Task: estimate the r²SCAN result for an In atom (bonded to 5 O at 2.07 to 2.48 Å) in amorphous In-Ga-Zn oxide (In:Ga:Zn = 2:1:1) (defect-free, quenched sample 6) (remark: such values missed their lab check, which had only other elements; a learned potential made the glass; the sign means little, as η is near 1).
Answer: quadrupole coupling C_Q of ¹¹⁵In 227 MHz and field-gradient asymmetry η 0.97

Q: What does HSE06 on r2SCAN geometries give for heavily doped Ge (Fd-3m) with Pb substituting for 1.56% of the host atoms (6.8×10²⁰ cm⁻³) (periodic arrangement of neutral dopant atoms, undoped bulk r2SCAN cell dimensions, without spin-orbit coupling, E_CBM evaluated at L) (remark: not checked against measurements)?
A: The shift on doping of the lowest level into which the conduction band edge splits is -0.065 eV, the spectral weight of the lowest level into which the conduction band edge splits is 7 %, the shift on doping of the second-lowest level into which the conduction band edge splits is -0.001 eV, the spectral weight of the second-lowest level into which the conduction band edge splits is 74 %, the shift on doping of the third-lowest level into which the conduction band edge splits is 0.062 eV and the spectral weight of the third-lowest level into which the conduction band edge splits is 17 %.

Task: estimate the DLPNO-CCSD(T)/CBS//B3LYP-D4 plus ωB97M-V/SMD solvation with no outer waters result for the displacement of 3 H2O from [Pb(H2O)6]²⁺(aq) by C3H4N2(aq) to form [Pb(C3H4N2)(H2O)3]²⁺(aq) (ligand, in any protonation state: imidazole) (remark: the same calculation in ωB97M-V/SMD missed its lab check; the method's mean absolute error on like measurements is 9.5 log units).
Answer: log10 of the binding constant at 25 °C 4.6

Task: estimate the transition-state theory on optB88-vdW//r2SCAN+rVV10 result for the reaction RuO4 → RuO4* (in which the surface's Si-N bond parts) at a full inhibitor layer of benzotriazole (bound by benzotriazole + NH2* → C6H4N3* + NH3; 3.4 per nm²), less one molecule per cell, on amorphous Si3N4 with surface densities of 4.3 NH2 and 4.3 NH per nm² (10 Pa gas pressure, 1.16 nm² cell) (remark: not checked against measurements; from a constrained structure, not a true saddle; its edge-sharing tetrahedra may be unusually reactive; one patch of a glass that a learned potential made; the final products' energy is unknown; the slab has a lower form; with estimated vibrations).
Answer: log10 of the net rate per site in s⁻¹, ignoring competing reactions (150 °C) -45.9, log10 of the net rate per site in s⁻¹, ignoring competing reactions (250 °C) -36.9 and log10 of the net rate per site in s⁻¹, ignoring competing reactions (350 °C) -30.8

Q: What does scalar-relativistic PBE0 give for an isolated pair of neutral Li and K atoms (lowest electronic state found, relative to the separate atoms) (remark: not checked against measurements)?
A: The interaction energy (2 Å apart) is 1.168 eV, the interaction energy (2.2 Å apart) is 0.568 eV, the interaction energy (2.4 Å apart) is 0.118 eV, the interaction energy (2.6 Å apart) is -0.209 eV and the interaction energy (2.8 Å apart) is -0.430 eV.

Q: What does harmonic transition-state theory on RPBE//rev-vdW-DF2 give for Al(C2H5)2Br(ads) → Al(C2H5)2(ads) + Br(ads) on Al-terminated Al3Ta(110)?
A: The log10 of the forward rate constant in s⁻¹ (200 °C) is 8.9, the log10 of the forward rate constant in s⁻¹ (300 °C) is 9.5, the log10 of the forward rate constant in s⁻¹ (400 °C) is 10.0, the log10 of the backward rate constant in s⁻¹ (300 °C, per site at unit coverages) is 9.8 and the log10 of the reaction probability per collision from the gas (300 °C) is -4.2.

Task: estimate the binary-encounter-Bethe (BEB) theory on Hartree-Fock orbitals with an ωB97M-V threshold result for gaseous BeCl (name: beryllium monochloride) (remark: not checked against measurements).
Answer: peak total electron-impact ionization cross section 5.35 Å² and electron energy at the peak of the ionization cross section 61 eV

Task: estimate the transition-state theory on HSE06-D3(BJ)//r2SCAN+rVV10 result for the reaction Ru(CO)3(tmm·H)* + H2 → RuH(CO)3(tmm·H)* + H* (with that H on an atom that held the fragment, and then RuC7H8O3 leaves to the gas) on amorphous Ta2O5 with 4.7 OH per nm², carrying the product of O-H* + Ru(tmm)(CO)3 → O-Ru(CO)3(tmm·H)* (1.27 nm² cell, gas at 10 Pa) (remark: not checked against measurements; an upper limit; one patch of a glass that a learned potential made; the slab has a lower form).
Answer: log10 of the net rate per site in s⁻¹, ignoring competing reactions (150 °C) -6.0, log10 of the net rate per site in s⁻¹, ignoring competing reactions (250 °C) -4.2, log10 of the net rate per site in s⁻¹, ignoring competing reactions (350 °C) -2.9 and log10 of the net rate per site in s⁻¹, ignoring competing reactions (450 °C) -1.9

Task: estimate the PBE0-D3(BJ)//ωB97X-D3(BJ) result for the gas-phase ion-pair dissociation e⁻ + OsOCl3 → OsCl3⁺ + O⁻ + e⁻ (remark: not checked against measurements).
Answer: thermochemical threshold energy at 0 K 12.42 eV

Task: estimate the r2SCAN+rVV10//rev-vdW-DF2 result for SiHF3* ⟶ SiHF2* + F* at the Si-terminated (011) facet of RhSi (MnP structure type, lattice constants b < a < c) (remark: not checked against measurements).
Answer: reaction energy (each species adsorbed separately) -1.22 eV

Task: estimate the r2SCAN+rVV10//rev-vdW-DF2 result for the reaction Al(dmap)Cl2* → Al(dmap)Cl* + Cl* on Al-terminated θ-CuAl2(001) (dmap: 1-dimethylamino-2-propoxide) (remark: this method puts whole depositions too far uphill).
Answer: reaction energy (each species adsorbed separately) 0.15 eV

Task: estimate the detailed balance with unit sticking on optB88-vdW//rev-vdW-DF2 result for SiCl3OH adsorbed on Si-terminated Mo3Si(110) (remark: the same calculation in rev-vdW-DF2 missed its lab check on binding energies).
Answer: log10 of the desorption rate constant in s⁻¹ (200 °C) 10.5, log10 of the desorption rate constant in s⁻¹ (300 °C) 11.5 and log10 of the desorption rate constant in s⁻¹ (400 °C) 12.3